Within AM05, the (001) surface of Ca$_2$PN$_3$ (Cmce, No. 64) (slab thickness = 11.2 Å) is found to have an electron affinity of 1.09 eV.
Within PBEsol, Au$_2$Cu$_3$InSn$_6$ (R$\bar{3}$, No. 148) is found to have a density of states within about 0.4 eV of the Fermi level of 0.382 states/eV per atom.
The (010) surface of Ag2AsSe3 (Imm2) (18.0 Å film) was studied in HSE06, where its theoretical band gap equals 0.00 eV.
Within r2SCAN, Si on the Ga site (site 4 of 4) in Ga$_8$P$_7$As (Fmm2, No. 42) (1 out of 24) (remark: doubtful) is found to have a substitution energy of 1.76 eV.
The (10-10) surface of NiAgCu4 (P-3m1) (9.0 Å film) was studied in HSE06 (remark: doubtful), where its work function equals 4.30 eV.
Within HSE06, the (001) surface of Mg$_4$VO$_5$ (I4/m, No. 87) (slab thickness = 8.5 Å) (remark: not the ground state) is found to have an electron affinity of 1.26 eV.
The neutral Te vacancy (3-fold site) in beta-TeI (supercell of 24 atoms) was studied in PBEsol+D3, where its theoretical widest gap near the Fermi level equals 0.487 eV and its theoretical gap between filled and empty levels equals 0.487 eV. Measurements on undoped TeI (β, C2/m) find a band gap of 0.78 eV (single crystal, thermal gap from conductivity, electrical conductivity vs temperature).
The (10$\bar{1}$1) surface of CoCu (R$\bar{3}$m, No. 166) (slab thickness = 4.3 Å) was studied in HISS, where its net moment equals 0.97 μB per atom.
Cl on the Br site (next to 2 K, 3 Rb and 1 Tl) in Rb$_2$KTlBr$_4$ (P2/m, No. 10) (1 out of 16) was studied in HSE06, where its theoretical widest gap near the Fermi level equals 4.657 eV and its theoretical gap between filled and empty levels equals 4.657 eV.
The (11$\bar{2}$0) surface of hexagonal CsVCl$_3$ (slab thickness = 7.2 Å) was studied in HSE06 (remark: not the ground state), where its largest spin moment on one atom equals 2.618 μB.
Within HSE06, Sb on the Bi site in eulytine (Bi$_4$Si$_3$O$_{12}$) (1 out of 8) is found to have a lattice constant a of 10.36 Å, a mean distance from the doped site to its 3 nearest neighbours of 2.016 Å and a change in volume per atom of 0.031 %.
Within HSE06, S on the C site in Zr$_4$CN$_3$ (P4/mmm, No. 123) (1 out of 4) is found to have a density of states within about 0.4 eV of the Fermi level of 0.249 states/eV per atom.
Within BEEF-vdW, I on the Se site (site 2 of 3) in InGa$_3$TeSe$_3$ (P3m1, No. 156) (1 out of 12) (remark: doubtful: it includes the strain energy of another functional's geometry) is found to have a substitution energy of 1.00 eV.
The (101) surface of Sc$_4$ZrRh$_5$ (P4/mmm, No. 123) (slab thickness = 12.4 Å) was studied in HSE03 (remark: doubtful: it includes the strain energy of another functional's geometry), where its surface energy equals 2.09 J/m².
Within r2SCAN, neutral antisite Mn on the Te sublattice (7-fold site) in K$_6$MnTe$_4$ (P6$_3$mc, No. 186) (supercell of 44 atoms) (remark: doubtful: the moment doesn't fit the electron count, so bands are partly filled on this k-mesh) is found to have a net spin moment of the cell of 23.5 μB and a largest spin moment on one atom of 4.517 μB.
Within MS0, Pb on the Pt site in L11 PtCu (R$\bar{3}$m, No. 166) (1 out of 16) (remark: doubtful: it includes the strain energy of another functional's geometry) is found to have a substitution energy of 1.67 eV.